Q: What does r2SCAN and r2SCAN+rVV10 give for MoSbOF9 (P21/c)?
A: The highest polar longitudinal optical phonon frequency is 1097 1/cm.

Task: estimate the r2SCAN+U and HSE06 result for TiVO3 (R3c).
Answer: highest polar longitudinal optical phonon frequency 677 1/cm

Q: What does r2SCAN+U and HSE06 give for rhombohedral AlCr₂O₆V (R3)?
A: The highest polar longitudinal optical phonon frequency is 779 1/cm.

Q: What does r²SCAN give for tetragonal Bi₂MgNi₂Ti (I4̄2d)?
A: The highest polar longitudinal optical phonon frequency is 258 1/cm.

Q: What does r²SCAN give for wurtz-stannite Cu₂HgS₄Si?
A: The highest polar longitudinal optical phonon frequency is 531 1/cm.

Task: estimate the r2SCAN+U and HSE06 result for Ni₂O₄Si olivine.
Answer: highest polar longitudinal optical phonon frequency 1047 1/cm

Task: estimate the r2SCAN and PBEsol+U result for tetragonal Ag₂Fe₂O₅Se₂Sr₃ (I4/mmm).
Answer: highest polar longitudinal optical phonon frequency 768 1/cm

Task: estimate the r2SCAN and r2SCAN+rVV10 result for tetragonal ordered Sr₀.₂Ca₀.₈Te (I4/mmm).
Answer: highest polar longitudinal optical phonon frequency 222 1/cm

Task: estimate the r2SCAN+U and HSE06 result for monoclinic FeO₆V₂ (C2/c).
Answer: highest polar longitudinal optical phonon frequency 1011 1/cm

Q: What does r²SCAN give for cubic Ca₈N₄Pt (F4̄3m)?
A: The highest polar longitudinal optical phonon frequency is 448 1/cm.

Task: estimate the r²SCAN result for tetragonal AlF₃ (P4/nmm).
Answer: highest polar longitudinal optical phonon frequency 822 1/cm

Q: What does r2SCAN and r2SCAN+rVV10 give for orthorhombic Au₂CaGeS₄ (I222)?
A: The highest polar longitudinal optical phonon frequency is 390 1/cm.